Task: estimate the DFT-r2SCAN result for Ca at the Σ5 (310)[001] symmetric tilt grain boundary in bcc Mo (substituting for Mo 1.2 Å from the boundary plane, one solute atom per 0.78 nm²) (remark: this method missed its lab check).
Answer: segregation energy relative to a substitutional site in bulk Mo (negative = favorable segregation) -0.68 eV